{"formula": "dizirconium carbide", "sg": "No. 164", "xc": "HSE12s", "calculated energy gap [eV]": 0.0}
{"formula": "Pd4Sn", "sg": "No. 43", "case": "neutral missing Pd atom (13-fold site), 30-atom simulation cell", "xc": "SG4", "D(E) averaged from about 0.4 eV below to about 0.4 eV above EF [states/eV per atom]": 0.671}
{"formula": "InAlAsSb", "sg": "No. 156", "case": "neutral antisite In on the As sublattice, 36-atom simulation cell", "xc": "PBEsol", "remark": "doubtful", "M_tot per cell [μB]": 0.234, "maximum local spin moment [μB]": 0.021}
{"formula": "W2FeB2", "sg": "No. 127", "case": "Se-for-B substitution, 1/12 substitution", "xc": "HISS", "D(E) averaged from about 0.4 eV below to about 0.4 eV above EF [states/eV per atom]": 0.334, "DOS spin polarization near EF [%]": 12.00, "M_tot per cell [μB]": 17.39, "maximum local spin moment [μB]": 2.781}
{"formula": "W3Al", "sg": "No. 223", "case": "In-for-Al substitution, 1/8 substitution", "xc": "r2SCAN", "substitution energy E_sub [eV]": 2.0}
{"formula": "TaW5Mo2", "sg": "No. 55", "case": "neutral missing W atom (site 1 of 3), 32-atom host supercell, chemical potentials taken from the elemental phases", "xc": "optB88-vdW", "remark": "doubtful: it includes the strain energy of another functional's geometry", "defect formation energy [eV]": 3.6}
{"formula": "SrIn5", "sg": "Cmmm", "xc": "HISS", "calculated energy gap [eV]": 0.0}
{"formula": "RuCoPbO6", "sg": "No. 149", "case": "neutral H interstitial defect, 27-atom simulation cell", "xc": "r2SCAN+rVV10", "D(E) averaged from about 0.4 eV below to about 0.4 eV above EF [states/eV per atom]": 0.358, "DOS spin polarization near EF [%]": 39.00, "M_tot per cell [μB]": 5.05, "maximum local spin moment [μB]": 1.189}
{"formula": "Ti5Fe4Ga (1 0 1)", "sg": "No. 123", "case": "5.7 Å thin film", "xc": "LDA", "D(E) averaged from about 0.2 eV below to about 0.2 eV above EF [states/eV per atom]": 1.071}
{"formula": "SrAg3Ga2", "sg": "C2/m", "case": "(100) surface, 14.8 Å film", "xc": "HSEsol", "work function φ [eV]": 3.3}
{"formula": "Sr3Pd6Bi2Sb", "sg": "No. 164", "case": "neutral antisite Sb on the Bi sublattice, 36-atom host supercell, chemical potentials taken from the elemental phases", "xc": "PBEsol", "defect formation energy [eV]": -0.3}
{"formula": "TiCuAu8", "sg": "No. 12", "xc": "PBEsol", "volume per atom [A^3/atom]": 16}
{"formula": "Lu4Zr3O12", "sg": "P-1", "case": "neutral Zr vacancy (site 1 of 2), 38-atom cell, from the pure elements", "xc": "MACE-MPA-0 (machine-learned potential)", "defect formation energy [eV]": 15.2}
{"formula": "PtCuAl4 (1 0 0)", "sg": "No. 12", "case": "20.2 Å thin film", "xc": "TM", "remark": "doubtful: it includes the strain energy of another functional's geometry", "γ_surf [J/m^2]": 1.5}
{"formula": "KIrS2", "sg": "R3m", "case": "(11-20) surface, 9.2 Å film", "xc": "r2SCAN+SOC", "conduction band minimum below the vacuum level [eV]": 2.9}
{"formula": "Ba8La (1 0 0)", "sg": "No. 139", "case": "19.0 Å thin film", "xc": "MACE-MPA-0 (machine-learned potential)", "γ_surf [J/m^2]": 0.3}